compound & system & theory & remark & result \\
\hline
Cu$_2$O(100) slab with 5.6 bridge-bonded OH per nm² (native Cu oxide model) & HfCl4 adsorbed on a full inhibitor layer of aniline (bound by aniline + OH* → C6H6N* + H2O; 4.2 per nm²), slab cell with a surface area of 1.43 nm² & transition-state theory on optB88-vdW//r2SCAN+rVV10 & not checked against measurements; the adsorbed precursor has a lower state, perhaps behind a barrier; with estimated vibrations & Arrhenius E$_a$ for molecular desorption at 250 °C 0.42 eV; log10 k$_{des}$ (k$_{des}$ in s⁻¹) for desorption of the intact molecule at 150 °C 11.4; log10 k$_{des}$ (k$_{des}$ in s⁻¹) for desorption of the intact molecule at 250 °C 12.4; log10 k$_{des}$ (k$_{des}$ in s⁻¹) for desorption of the intact molecule at 350 °C 13.0 \\
a-HfO$_2$ slab with 6.7 surface OH per nm² & 1,3-dimethylimidazol-2-ylidene adsorbed, slab cell with a surface area of 1.19 nm² & transition-state theory on rev-vdW-DF2//r2SCAN+rVV10 & not checked against measurements; one patch of a glass that a learned potential made & Arrhenius E$_a$ for molecular desorption at 250 °C 1.37 eV; log10 k$_{des}$ (k$_{des}$ in s⁻¹) for desorption of the intact molecule at 150 °C 1.5; log10 k$_{des}$ (k$_{des}$ in s⁻¹) for desorption of the intact molecule at 250 °C 4.6; log10 k$_{des}$ (k$_{des}$ in s⁻¹) for desorption of the intact molecule at 350 °C 6.7; log10 k$_{des}$ (k$_{des}$ in s⁻¹) for desorption of the intact molecule at 450 °C 8.2 \\
a-SiO$_2$ slab with 4.1 surface OH per nm² & MoCl5 adsorbed on a full inhibitor layer of ethanol (bound by EtOH + OH* → C2H5O* + H2O; 3.4 per nm²), slab cell with a surface area of 1.45 nm² & transition-state theory on r2SCAN+rVV10 & not checked against measurements; one patch of a glass that a learned potential made; the slab has a lower form; with estimated vibrations & Arrhenius E$_a$ for molecular desorption at 400 °C 0.48 eV; log₁₀ of the Arrhenius prefactor for desorption of the intact molecule, in s⁻¹, at 400 °C 16.5; log10 k$_{des}$ (k$_{des}$ in s⁻¹) for desorption of the intact molecule at 250 °C 11.9; log10 k$_{des}$ (k$_{des}$ in s⁻¹) for desorption of the intact molecule at 400 °C 13.0 \\
Co (0001), bare & bis(cyclopentadienyl)cobalt adsorbed on a full inhibitor layer of (dimethylamino)trimethylsilane (bound by SiMe3(NMe2) → SiC5H14N* + ½ H2; 2.0 per nm²), less one molecule per cell,, slab cell with a surface area of 1.47 nm² & transition-state theory on r2SCAN+rVV10 & not checked against measurements; with estimated vibrations & Arrhenius E$_a$ for molecular desorption at 250 °C 1.03 eV; log₁₀ of the Arrhenius prefactor for desorption of the intact molecule, in s⁻¹, at 250 °C 16.5; log10 k$_{des}$ (k$_{des}$ in s⁻¹) for desorption of the intact molecule at 150 °C 4.2; log10 k$_{des}$ (k$_{des}$ in s⁻¹) for desorption of the intact molecule at 250 °C 6.6; log10 k$_{des}$ (k$_{des}$ in s⁻¹) for desorption of the intact molecule at 350 °C 8.2 \\
a-Si$_3$N$_4$ with 4.3 NH$_2$/nm² and 4.3 NH/nm² & TiBr4 adsorbed, slab cell with a surface area of 1.16 nm² & transition-state theory on ωB97M-V//r2SCAN+rVV10 & not checked against measurements; includes a surface proton's move; one patch of a glass that a learned potential made; the slab has a lower form & Arrhenius E$_a$ for molecular desorption at 250 °C 1.81 eV; log10 k$_{des}$ (k$_{des}$ in s⁻¹) for desorption of the intact molecule at 150 °C -3.8; log10 k$_{des}$ (k$_{des}$ in s⁻¹) for desorption of the intact molecule at 250 °C 0.3; log10 k$_{des}$ (k$_{des}$ in s⁻¹) for desorption of the intact molecule at 350 °C 3.1; log10 k$_{des}$ (k$_{des}$ in s⁻¹) for desorption of the intact molecule at 450 °C 5.1 \\
a-Al$_2$O$_3$ slab with 7.2 surface OH per nm² & MoOF4 adsorbed on a full inhibitor layer of acetylacetone (enol) (bound by Hacac + OH* → C5H7O2* + H2O; 3.6 per nm²), less one molecule per cell,, slab cell with a surface area of 1.11 nm² & transition-state theory on HSE06-D3(BJ)//r2SCAN+rVV10 & not checked against measurements; one patch of a glass that a learned potential made; the slab has a lower form; with estimated vibrations & Arrhenius E$_a$ for molecular desorption at 400 °C 1.09 eV; log10 k$_{des}$ (k$_{des}$ in s⁻¹) for desorption of the intact molecule at 250 °C 7.6; log10 k$_{des}$ (k$_{des}$ in s⁻¹) for desorption of the intact molecule at 400 °C 9.9; log10 k$_{des}$ (k$_{des}$ in s⁻¹) for desorption of the intact molecule at 550 °C 11.4 \\
Mo (110), bare & MoO2Cl2 adsorbed on a full inhibitor layer of HCOOH (bound by HCOOH → CHO2* + ½ H2; 7.2 per nm²), slab cell with a surface area of 1.54 nm² & transition-state theory on rev-vdW-DF2//r2SCAN+rVV10 & not checked against measurements; the adsorbed precursor is ionized, so this holds only at about one per cell; with estimated vibrations & Arrhenius E$_a$ for molecular desorption at 400 °C 0.49 eV; log10 k$_{des}$ (k$_{des}$ in s⁻¹) for desorption of the intact molecule at 250 °C 11.6; log10 k$_{des}$ (k$_{des}$ in s⁻¹) for desorption of the intact molecule at 400 °C 12.7 \\
Si(100)-(2×1), with one H on each dimer atom & bis(2,4-dimethylpentadienyl)ruthenium adsorbed, 1.18 nm² cell & transition-state theory on r2SCAN+rVV10 & not checked against measurements; crowded by its periodic images & Arrhenius E$_a$ for molecular desorption at 250 °C 0.47 eV; log₁₀ of the Arrhenius prefactor for desorption of the intact molecule, in s⁻¹, at 250 °C 17.4; log10 k$_{des}$ (k$_{des}$ in s⁻¹) for desorption of the intact molecule at 150 °C 11.8; log10 k$_{des}$ (k$_{des}$ in s⁻¹) for desorption of the intact molecule at 250 °C 12.9 \\
Ru (0001), bare & MoCl5 adsorbed on a full inhibitor layer of trimethoxy(propyl)silane (bound by Si(nPr)(OMe)3 → SiC6H15O3* + ½ H2; 1.9 per nm²), less one molecule per cell,, slab cell with a surface area of 1.57 nm² & transition-state theory on rev-vdW-DF2//r2SCAN+rVV10 & not checked against measurements; with estimated vibrations & Arrhenius E$_a$ for molecular desorption at 400 °C 5.37 eV; log10 k$_{des}$ (k$_{des}$ in s⁻¹) for desorption of the intact molecule at 250 °C -33.1; log10 k$_{des}$ (k$_{des}$ in s⁻¹) for desorption of the intact molecule at 400 °C -21.6; log10 k$_{des}$ (k$_{des}$ in s⁻¹) for desorption of the intact molecule at 550 °C -14.3 \\
hydroxylated monoclinic ZrO2(-111), with 4.5 bridging OH per nm² & MoO2Cl2 adsorbed on a full inhibitor layer of butanal (bound by butanal + H* → C4H9O*; 3.0 per nm²), 1.33 nm² cell & transition-state theory on ωB97M-V//r2SCAN+rVV10 & not checked against measurements; it binds more strongly between the inhibitors; rates may be too high at low temperature; with estimated vibrations & Arrhenius E$_a$ for molecular desorption at 400 °C 1.41 eV; log10 k$_{des}$ (k$_{des}$ in s⁻¹) for desorption of the intact molecule at 250 °C 5.0; log10 k$_{des}$ (k$_{des}$ in s⁻¹) for desorption of the intact molecule at 400 °C 8.0; log10 k$_{des}$ (k$_{des}$ in s⁻¹) for desorption of the intact molecule at 550 °C 9.9 \\
W (110), bare & pentakis(dimethylamido)tantalum adsorbed on a full inhibitor layer of acetylacetone (enol) (bound by Hacac → C5H7O2* + ½ H2; 2.7 per nm²), less one molecule per cell,, slab cell with a surface area of 1.48 nm² & transition-state theory on rev-vdW-DF2//r2SCAN+rVV10 & not checked against measurements; with estimated vibrations & Arrhenius E$_a$ for molecular desorption at 250 °C 0.79 eV; log10 k$_{des}$ (k$_{des}$ in s⁻¹) for desorption of the intact molecule at 150 °C 10.2; log10 k$_{des}$ (k$_{des}$ in s⁻¹) for desorption of the intact molecule at 250 °C 12.0 \\
Cu (111), bare & RuO4 adsorbed on a full inhibitor layer of ethanethiol (bound by EtSH → C2H5S* + ½ H2; 6.1 per nm²), slab cell with a surface area of 1.48 nm² & transition-state theory on optB88-vdW//r2SCAN+rVV10 & not checked against measurements; each molecule is taken to wait as the bound ion; the adsorbed precursor is ionized, so this holds only at about one per cell; with estimated vibrations & Arrhenius E$_a$ for molecular desorption at 250 °C 0.89 eV; log10 k$_{des}$ (k$_{des}$ in s⁻¹) for desorption of the intact molecule at 150 °C 4.8; log10 k$_{des}$ (k$_{des}$ in s⁻¹) for desorption of the intact molecule at 250 °C 6.9; log10 k$_{des}$ (k$_{des}$ in s⁻¹) for desorption of the intact molecule at 350 °C 8.2 \\
OH-terminated a-WO$_3$ (4.1 OH/nm²) as a model for tungsten native oxide & H2O adsorbed on a full inhibitor layer of butanethiol (bound by BuSH + OH* → C4H9S* + H2O; 4.1 per nm²), slab cell with a surface area of 1.46 nm² & transition-state theory on r2SCAN+rVV10 & this method missed its lab check on layers' densities and losses; one patch of a glass that a learned potential made & Arrhenius E$_a$ for molecular desorption at 250 °C 0.42 eV; log₁₀ of the Arrhenius prefactor for desorption of the intact molecule, in s⁻¹, at 250 °C 14.8; log10 k$_{des}$ (k$_{des}$ in s⁻¹) for desorption of the intact molecule at 150 °C 9.8; log10 k$_{des}$ (k$_{des}$ in s⁻¹) for desorption of the intact molecule at 250 °C 10.8; log10 k$_{des}$ (k$_{des}$ in s⁻¹) for desorption of the intact molecule at 350 °C 11.4; log10 k$_{des}$ (k$_{des}$ in s⁻¹) for desorption of the intact molecule at 450 °C 11.8 \\
clean (100) surface of TiN & MoCl5 adsorbed on a full inhibitor layer of 3-hexyne (bound by hexyne → C6H9* + ½ H2; 2.8 per nm²), less one molecule per cell,, slab cell with a surface area of 1.78 nm² & transition-state theory on optB88-vdW//r2SCAN+rVV10 & not checked against measurements; its electronic state is in doubt; with estimated vibrations & Arrhenius E$_a$ for molecular desorption at 400 °C 4.69 eV; log10 k$_{des}$ (k$_{des}$ in s⁻¹) for desorption of the intact molecule at 250 °C -25.9; log10 k$_{des}$ (k$_{des}$ in s⁻¹) for desorption of the intact molecule at 400 °C -15.8; log10 k$_{des}$ (k$_{des}$ in s⁻¹) for desorption of the intact molecule at 550 °C -9.4 \\
bare Ge(100) in the p(2×2) buckled-dimer reconstruction & Ge2H6 adsorbed, slab cell with a surface area of 1.28 nm² & transition-state theory on HSE06-D3(BJ)//r2SCAN+rVV10 & not checked against measurements & Arrhenius E$_a$ for molecular desorption at 250 °C 0.71 eV; log10 k$_{des}$ (k$_{des}$ in s⁻¹) for desorption of the intact molecule at 150 °C 7.4; log10 k$_{des}$ (k$_{des}$ in s⁻¹) for desorption of the intact molecule at 250 °C 9.1; log10 k$_{des}$ (k$_{des}$ in s⁻¹) for desorption of the intact molecule at 350 °C 10.2; log10 k$_{des}$ (k$_{des}$ in s⁻¹) for desorption of the intact molecule at 450 °C 10.9 \\
amorphous TiO2 with 4.1 OH per nm² & H2O adsorbed on a full inhibitor layer of acetylacetone (enol) (bound by Hacac + OH* → C5H7O2* + H2O; 2.0 per nm²), 1.46 nm² cell & transition-state theory on HSE06-D3(BJ)//r2SCAN+rVV10 & r2SCAN+rVV10 missed its lab check on layers' densities and losses; one patch of a glass that a learned potential made & Arrhenius E$_a$ for molecular desorption at 250 °C 0.56 eV; log10 k$_{des}$ (k$_{des}$ in s⁻¹) for desorption of the intact molecule at 150 °C 9.2; log10 k$_{des}$ (k$_{des}$ in s⁻¹) for desorption of the intact molecule at 250 °C 10.5; log10 k$_{des}$ (k$_{des}$ in s⁻¹) for desorption of the intact molecule at 350 °C 11.3; log10 k$_{des}$ (k$_{des}$ in s⁻¹) for desorption of the intact molecule at 450 °C 11.9 \\
a-InGaZnO$_4$ slab with 6.9 surface OH per nm² & tetrakis(dimethylamido)hafnium adsorbed on a full inhibitor layer of aniline (bound by aniline + OH* → C6H6N* + H2O; 4.3 per nm²), slab cell with a surface area of 1.16 nm² & transition-state theory on optB88-vdW//r2SCAN+rVV10 & not checked against measurements; one patch of a glass that a learned potential made; the slab has a lower form; with estimated vibrations & Arrhenius E$_a$ for molecular desorption at 250 °C 0.95 eV; log10 k$_{des}$ (k$_{des}$ in s⁻¹) for desorption of the intact molecule at 150 °C 7.7; log10 k$_{des}$ (k$_{des}$ in s⁻¹) for desorption of the intact molecule at 250 °C 9.9; log10 k$_{des}$ (k$_{des}$ in s⁻¹) for desorption of the intact molecule at 350 °C 11.4 \\